VASP (rev-vdW-DF2) gives ATO-framework SiO2 at T = 322 K and P = 1.6 bar (20% Xe in Kr) a gas selectivity of 20.9.